Simulation summary

## a shorted capacitor of polar (Pca21) Hf0.5Zr0.5O2 (001) between W(110) electrodes, 8 cation planes thick, ordered alloy, bcc W strained to fit the film, abrupt single-domain model, polarization counted from cubic fluorite, with 1/6 O added for each outermost cation at its top interface, polarized toward the top interface
TASK on r2SCAN+rVV10 geometries results
remark: not checked against measurements
out-of-plane electric field E_z inside the film (negative if antiparallel to P): 2.7 MV/cm

## Hf0.5Zr0.5O2/SiO2 on Si(001), O atom (bonded to 1 Hf at 2.01 Å and 2 Zr at 2.18 to 2.20 Å; 2.7 Å from the defect's centre; 1.9 Å into the amorphous Hf0.5Zr0.5O2 from the SiO2/Hf0.5Zr0.5O2 interface nearest the channel's lower face) at an O vacancy (charge 0; 2.8 Å into the amorphous Hf0.5Zr0.5O2 from the SiO2/Hf0.5Zr0.5O2 interface nearest the channel's lower face) in a stack
HSE06 ΔSCF results
remark: atoms' shifts narrowly missed their lab check; one small model of the interface; includes this model's interface dipole
O 1s binding energy shift with respect to the average peak position within the amorphous SiO₂ on top of the channel without the defect: -1.86 eV

## α-Al2O3 (R-3c), Ga on Al's site next to a vacancy of O, net spin 0 μB at charge +2 and 1 μB at charge +1, in a metastable form at charge +2
HSE results
remark: one charge is never the lowest (negative U); such energies were too low in their lab check
classical (Franck-Condon) emission energy for radiative electron capture at charge +2: 3.34 eV
vertical excitation energy from the defect level to the CBM, initial charge state +1: 6.51 eV
vertical emission energy for radiative hole capture at charge state +1: 1.61 eV
vertical optical transition energy for hole ionization at q = +2: 4.77 eV

## Al(111) (clean surface), O atom (in C5O5W; bonded to C; one of 5 alike) of the adsorbed product of the step W(CO)6 → W(CO)5* + CO*, surface concentration Γ = 0.91 nm⁻²
r2SCAN on r2SCAN+rVV10 geometries results
remark: the product may have lower forms
ground-state partial charge on O from Bader analysis: -1.16 e
Bader charge of O with the core hole (hole charge included): -0.74 e
adsorbate Bader electron gain in the core-hole state (overstates charge transfer): 0.88
range of initial-state O 1s core-level shifts among like atoms (max − min): 0.12 eV

## C diffusion along the Σ7 (111) twist grain boundary in fcc Cu
GGA-PBEsol results
remark: the same calculation in r2SCAN missed its lab check
Q ∥ [32̄1̄] (incl. any defect formation): 0.79 eV
Q ∥ [145̄] (incl. any defect formation): 0.79 eV
activation energy in the easiest direction minus the bulk value: -0.41 eV
effective boundary activation energy with segregation, Q_gb + E_seg, minus the bulk activation energy (lowest-Q direction): -0.99 eV

## N diffusion along the coincidence interface of Ru(0001) with N-terminated wurtzite AlN(000-1), matched at 4:3 surface cells, rotated by 30°, AlN strained by 0.5% and 0.5%
GGA-PBEsol results
remark: the same calculation in r2SCAN missed its lab check; an idealized interface
Q ∥ [21̄1̄0] (incl. any defect formation): 1.35 eV
Q ∥ [011̄0] (incl. any defect formation): 1.35 eV
activation energy in the easiest direction minus the bulk value: 0.28 eV
effective boundary activation energy with segregation, Q_gb + E_seg, minus the bulk activation energy (lowest-Q direction): -0.32 eV

## Si-Sn bond oxidation in an aqueous medium with H₂O₂ as the oxidizing agent (SiGeSn represented by a SiH₃-SnH₃ cluster), with 3 extra explicit solvent waters and 1 molar etchant, an alternative (concerted oxidation) to the lowest-lying pathway found
ωB97M-V/SMD//B3LYP-D4 results
remark: this method missed its lab check
Δ‡G at 25 °C (greatest increase from the reactants or any preceding local minimum): 121.3 kJ/mol

## germanium (Ge), S-Sn pair (S_Ge–Sn_Ge), net magnetization 0 μB (q = +2), 1 μB (q = +1)
HSE results
remark: such barriers missed their lab check, and real ones can be far lower
Marcus barrier height for electron trapping at the defect with charge +2: 1.41 eV
classical barrier for hole capture at charge state +1 (configuration-coordinate diagram): 0.44 eV
hole capture barrier from Marcus theory (initial charge state +1): 0.64 eV

## Hf(cyclo[CCHCHCHCH])(NH)Cl adsorbed on Hf/N-terminated HfN(100)
rev-vdW-DF2 results
smallest bond length between Hf of the adsorbate and N of the surface: 2.17 angstrom
shortest bond from adsorbate Hf to surface Hf: 3.06 angstrom
smallest bond length between C of the adsorbate and Hf of the surface: 2.32 angstrom
smallest bond length between Cl of the adsorbate and Hf of the surface: 2.67 angstrom
smallest bond length between N of the adsorbate and Hf of the surface: 2.11 angstrom
maximum Hf-C bond length within the adsorbate: 2.56 angstrom

## a-InGaO (In:Ga = 1:2), Ga atom (bonded to 5 O; 3.36 Å from the defect) (the higher in coupling of 2 such) at an O vacancy holding one H (charge -1; as H on metal; the missing O was bonded to 2 In and 2 Ga; nearest metals In at 1.8 Å, Ga at 2.0 Å, In at 2.1 Å, Ga at 2.5 Å and Ga at 3.7 Å)
LAK on r2SCAN geometries results
remark: such values missed their lab check; a learned potential made the glass; metals trap two of the electrons, and in HSE06 such forms are almost never as stable as charge +1
NQCC C_Q for Ga-71: -10.2 MHz

## molybdenum disilicide (MoSi₂) (No. 139), (001) cleavage with C replacing Si atoms at the fracture plane, C11b, C areal density 2.44 atoms/nm², i.e. 1 per 4 primitive cells of the cleavage plane, no net charge, cleavage between layers separated by 1.33 Å, symmetric Si termination
r²SCAN results
remark: not checked against measurements
change in unrelaxed cleavage energy per C atom with respect to the pristine crystal: -1.94 eV
peak tensile stress in unrelaxed cleavage: 31.1 GPa
relative change in cohesive strength (peak traction) vs. the pure crystal: -12.1 %

## amorphous In-Ga oxide (In:Ga = 2:1), In atom (neighbours O at 2.06, 2.08, 2.08, 2.13 and 2.26 Å; nearest metal In at 3.10 Å; 2.07 Å from the defect) at an O vacancy (charge +2; the missing O was bonded to 2 In and 2 Ga; nearest metals In at 2.1 Å, Ga at 2.2 Å, In at 2.2 Å, Ga at 2.5 Å and Ga at 3.7 Å)
HSE06 ΔSCF on r2SCAN geometries results
remark: not checked against measurements; a learned potential made the glass; without the cell's charged background, about 0.2 eV higher per unit of positive charge
In 3d XPS binding energy shift vs. the mean over In atoms in the defect-free film: 0.22 eV

## Al₇BN₈ (No. 8), Cd substituting for Al, ordered alloy, Wyckoff position 4b coordinated by 4 N atoms at 1.90 Å on average, in the growth limit that minimizes the defect formation energy, with Cd and Al chemical potentials of 0 and -2.23 eV referenced to the pure elements
r2SCAN with HSE06 band edges results
remark: the host itself is unstable; the chemical potentials are unsure; an unsure finite-size correction; not checked against measurements
charge-state +3 formation energy (E_F at the VB maximum): 1.68 eV

## antimony(III) telluride (Sb₂Te₃), primary knock-on tellurium atom, tetradymite structure, site with 6 Sb neighbours, 140 atoms, T = 0 K, r2SCAN+rVV10 lattice, knock-on along [0.66 -1 0.34 -0.02] at 48° to the closest bond direction, path passing 0.9 Å from the Te atom 4.2 Å ahead, one run, E_PKA = 15.7 eV
r2SCAN molecular dynamics results
displacement of the primary knock-on atom from its lattice site at 77.6 fs: 2.71 angstrom
displacement of the primary knock-on atom from its lattice site at 120.57 fs: 3.16 angstrom
displacement of the primary knock-on atom from its lattice site at 178.52 fs: 3.22 angstrom
displacement of the primary knock-on atom from its lattice site at 261.02 fs: 3.18 angstrom
displacement of the primary knock-on atom from its lattice site at 396.02 fs: 3.30 angstrom
displacement of the primary knock-on atom from its lattice site at 591.02 fs: 3.04 angstrom

## gallium arsenide (GaAs), Ga-Ga pair (Ga_As–Ga_As), charge -1, spin 1/2, about C1 symmetry, nucleus: Ga with 3 As at 2.45 to 2.53 Å and 1 Ga at 2.54 Å, 2.54 Å from the atom with the most spin
PBEsol on HSE06 geometries results
remark: sensitive to the k-mesh
integrated spin magnetization in the atom's Voronoi volume: 0.034 electrons

## a-InZnO (In:Zn = 5:1), O atom (bonded to 4 In; to 3 In without the defect; 3.33 Å from the defect) at an O vacancy holding two H (charge +2; as one H on metal and a hydroxyl; the missing O was bonded to 2 In and 1 Zn; nearest metals Zn at 1.9 Å, In at 2.3 Å, In at 2.5 Å, Zn at 2.7 Å and In at 3.4 Å)
r²SCAN results
remark: such values missed their lab check; a learned potential made the glass
nuclear quadrupole coupling constant C_Q of ¹⁷O: -2.21 MHz
η (EFG): 0.59

## β-silicon nitride, Al-Si pair (Al_Si–Si_N), N site in a shell of 3 Si, mean radius 1.73 Å, charge states +2 and +1 with net moments of 0 μB and 1 μB respectively
r²SCAN results
remark: it has rearranged away from the named sites; one charge is never the lowest (negative U)
ΔQ in the one-dimensional configuration coordinate diagram (+2/+1): 4.43 amu^½ Å
largest atomic displacement between the +2 and +1 charge states: 0.55 angstrom

## amorphous In-Ga-Zn oxide (In:Ga:Zn = 3:1:1), O atom (bonded to 3 In and 1 Ga; 3.99 Å from the defect) at interstitial H (charge +1; as a hydroxyl; nearest metals In at 2.5 Å, Ga at 2.6 Å, Zn at 2.6 Å, In at 2.6 Å and In at 2.7 Å)
r²SCAN results
remark: not checked against measurements; a learned potential made the glass; without the cell's charged background, about 0.2 eV higher per unit of positive charge; with the core hole its sign may differ
initial-state contribution to the O 1s binding energy shift from the average over O atoms in the defect-free film: 0.33 eV
ΔE_B(O 1s, initial state) with respect to the same site in the defect-free cell: 0.53 eV

## SiH₂I₂* → SiH₂I* + I* on Si-terminated CoSi₂(111) with 6.3 I nm⁻² preadsorbed, lateral cell area: 1.12 nm²
harmonic transition-state theory on r2SCAN+rVV10//rev-vdW-DF2 results
remark: the same calculation in rev-vdW-DF2 missed its lab check on clean surfaces' barriers; the layer has a lower arrangement that the search missed; a lower path may have been missed
log10(k_f/s⁻¹) at 200 °C: -0.3
log10(k_f/s⁻¹) at 300 °C: 1.9
log10(k_f/s⁻¹) at 400 °C: 3.5
common logarithm of the reaction probability per surface collision from the gas phase at 300 °C, layer blocking not included: -9.6

## As₂Se₃ (amorphous), reaction Se-Se + HF → Se-F + H-Se of one molecule with one Se-Se bond, representative site, Se–Se bond 2.33 Å, attacked Se bound to 1 Se and 1 As, leaving Se bound to 1 Se and 1 As at 103° to the bond
PBE0-D3(BJ) on r2SCAN+rVV10 geometries results
remark: a learned potential made the glass
theoretical band gap at Γ of the host cell before the molecule is added: 2.40 eV
theoretical zone-centre energy gap of the cell before the neighbouring molecule reacts: 2.39 eV
theoretical HOMO–LUMO gap of the product cell at Γ: 2.44 eV

## reactant-side complex (gas-phase protolysis, Ta(CH₃)₃Cl₂ + HI → Ta(CH₃)₃ClI + HCl), total electron spin 0
ωB97X-D3(BJ) results
d(H–Cl) for the bond formed by the reaction: 2.73 angstrom
hydrogen-chlorine bond order from Mayer analysis for the bond that the reaction forms: 0.00

## overall deposition reaction Ti(CH₃)Cl₃(g) + 4 SiH₂Cl₂(g) → TiSi₂(s) + 2 SiCl₂(g) + CH₄(g) + 7 HCl(g)
ωB97M(2) with measured sublimation enthalpies and rev-vdW-DF2's formation energy of the solid results
remark: the same calculation in ωB97M-V missed its lab check
ΔH_r at 298 K: 6.52 eV

## interstitial Sn in amorphous Ta₅₀Si₂₀N₃₀, largest interstitial voids as initial sites, relaxed, arithmetic mean over sites
r²SCAN results
remark: this method missed its lab check; a learned potential made the glass; an estimate, as the glass settled further at some sites; single hops understate the barrier to diffusion
E_sol at the saddle point of the easiest hop, referenced to bulk Sn: 3.71 eV

## amorphous In-Ga-Zn oxide (In:Ga:Zn = 1:3:2), Ga atom (bonded to 5 O; 3.14 Å from the defect) at interstitial H (charge -1; as H on metal; nearest metals In at 1.8 Å, In at 2.3 Å, Ga at 2.4 Å, Ga at 2.7 Å and Ga at 3.1 Å)
HSE06 on r2SCAN geometries results
remark: such values missed their lab check; a learned potential made the glass; usually not the lowest form at this charge; includes a lasting rearrangement of the glass
NQCC C_Q for Ga-71: -23.2 MHz